Calculated properties

When SrAuCuGe₂ (space group I4̄m2, no. 119) is calculated with HSE06, the lowest zone-center optical phonon frequency (negative if imaginary) is 40.45 cm-1. When 15R-SiC (space group R3m) (+1.6% uniaxial strain along [11-20]) is calculated with SevenNet-l3i5 (machine-learned potential), the lowest zone-center optical phonon frequency (negative if imaginary) is 140.5 cm-1. We ran HSE06 on TiNbAl₆ (space group P4/mmm, no. 123) and found that its lowest zone-center optical phonon frequency (negative if imaginary) is 161.7 cm-1. When HfPdCu (space group P4/nmm, no. 129) is calculated with PET-OMat-S (machine-learned potential), the lowest zone-center optical phonon frequency (negative if imaginary) is 68.80 cm-1.